With DFT-r2SCAN, we obtain for La2CeTh4O13 (P1) a total magnetic moment per atom of 0.00 μB/atom.
With r2SCAN+rVV10, we obtain for Pr$_2$Cd$_3$Sb$_4$ (C2/c, #15) (remark: 4f moments left out) a total magnetic moment per atom of 0.00 μB/atom.